When Cu substituting for Si at the (112)[1-10] symmetric tilt grain boundary in C11b WSi2 (one solute atom per 0.82 nm²) is calculated with DFT (PBEsol) (remark: not checked against measurements), the impurity segregation energy at the most favourable site with respect to a substitutional lattice site in bulk WSi2 (negative = exothermic) is -0.46 eV.
We ran r2SCAN meta-GGA on Cu substituting for W at the coincidence interface of tetragonal WSi2(110) with Ti-terminated TiN(111) (substituting on the most compressed W site, one solute atom per 0.71 nm², matched at 4:9 surface cells, rotated by 0.2°, TiN strained by 1.2% and 0.4%) (remark: not checked against measurements; an idealized interface, with no sites tried inside the TiN) and found that its solute segregation energy, referenced to a substitutional site in bulk WSi2 (negative values favour segregation) is -0.11 eV.